| formula | system | functional | Si-O WBO (bond to leaving group) | charge of the central Si in Knizia's intrinsic atomic orbital scheme [e] | charge of the departing O atom in the intrinsic atomic orbital basis [e] | WBI(Si–O, forming) |
|---|---|---|---|---|---|---|
| third transition state in the aqueous cleavage of the Si-O bond of SiF2-O in the ring SiF2O(SiH2O) (a cluster model of strained SiO2) by H3PO4 | 3 further explicit waters, etchant at 1 mol/L, associative path; at this point: Si-O forms and H transfer | ωB97M-V/SMD//B3LYP-D4 | 0.51 | 1.96 | -1.01 | 0.10 |